At the r2SCAN meta-GGA level, tetragonal CaMnFeP2 (No. 119) shows an absorptive part ε2 of the interband dielectric function averaged from 800 to 2500 nm of 18.

At the HSE06 hybrid DFT level, tetragonal K2CuBr5 (No. 107) shows a theoretical smallest valence-to-conduction band separation at the same k-point of 0.81 eV and a theoretical energy gap including spin-orbit interaction of 0.77 eV.